Task: estimate the r²SCAN+rVV10 result for AuBa2Sb3 (Fmmm, #69).
Answer: average interband ε₂ between 800 and 2500 nm 13

Q: What does DFT (r2SCAN) give for Ga4AuRuY2 (Amm2, #38)?
A: The average interband ε₂ between 800 and 2500 nm is 29.

Task: estimate the DFT (r2SCAN) result for AlAu4Cu2 (I4/mmm, #139).
Answer: average interband ε₂ between 800 and 2500 nm 42

Task: estimate the DFT (r2SCAN) result for Ni2SrP4 (I4/mmm, #139).
Answer: average interband ε₂ between 800 and 2500 nm 13

Q: What does DFT (r2SCAN) give for Al7ZnCa2 (P4mm, #99)?
A: The average interband ε₂ between 800 and 2500 nm is 28.

Q: What does DFT (r2SCAN) give for Ru2CaSi2 (I4/mmm, #139)?
A: The average interband ε₂ between 800 and 2500 nm is 29.

Q: What does DFT (r2SCAN) give for Sn4Zn2Ca3 (C2/m, #12)?
A: The average interband ε₂ between 800 and 2500 nm is 15.

Task: estimate the DFT (r2SCAN) result for Mg6Ca2Ge3 (P-62m, #189).
Answer: average interband ε₂ between 800 and 2500 nm 19

Q: What does r²SCAN+rVV10 give for Y5SbTe4 (I4/mmm, #139)?
A: The average interband ε₂ between 800 and 2500 nm is 12.

Task: estimate the DFT (r2SCAN) result for Al5Mg3 (P6_3/mmc, #194).
Answer: average interband ε₂ between 800 and 2500 nm 115

Q: What does DFT (r2SCAN) give for ZnIrCaGe2 (I-4m2, #119)?
A: The average interband ε₂ between 800 and 2500 nm is 30.

Task: estimate the DFT (r2SCAN) result for SrHfAs2 (R-3m).
Answer: average interband ε₂ between 800 and 2500 nm 8.2

Task: estimate the DFT (r2SCAN) result for ZnPd3Mg2 (Cmmm, #65).
Answer: average interband ε₂ between 800 and 2500 nm 21

Task: estimate the DFT (r2SCAN) result for Ta2MoCo9 (P4/mmm).
Answer: average interband ε₂ between 800 and 2500 nm 34

Task: estimate the DFT (r2SCAN) result for IrCoTe6 (R-3, #148).
Answer: average interband ε₂ between 800 and 2500 nm 37

Q: What does r²SCAN+rVV10 give for GaAg2BaSe4 (I222, #23)?
A: The average interband ε₂ between 800 and 2500 nm is 6.0.

Q: What does DFT (r2SCAN) give for Pt4BaSi4 (I4/m, #87)?
A: The average interband ε₂ between 800 and 2500 nm is 14.

Task: estimate the DFT (r2SCAN) result for Zn2AgSrGe (Imm2, #44).
Answer: average interband ε₂ between 800 and 2500 nm 16

Q: What does DFT (r2SCAN) give for Ga6PdLa (P4/mmm, #123)?
A: The average interband ε₂ between 800 and 2500 nm is 42.

Task: estimate the DFT (r2SCAN) result for CuAsSe (P-3m1, #164).
Answer: average interband ε₂ between 800 and 2500 nm 15

Q: What does DFT (r2SCAN) give for GdRu2Si2 (I4/mmm)?
A: The average interband ε₂ between 800 and 2500 nm is 19.

Task: estimate the DFT (r2SCAN) result for TiRhGe (P-62m).
Answer: average interband ε₂ between 800 and 2500 nm 32

Q: What does DFT (r2SCAN) give for Ir5Ga (Cmmm)?
A: The average interband ε₂ between 800 and 2500 nm is 68.

Task: estimate the DFT (r2SCAN) result for AgCuCaGe2 (I-4m2, #119).
Answer: average interband ε₂ between 800 and 2500 nm 17